Computed values

monoclinic K2 Np2 Te6 U1 in C2/m by r2SCAN+rVV10 → volume 39.0 Å³/atom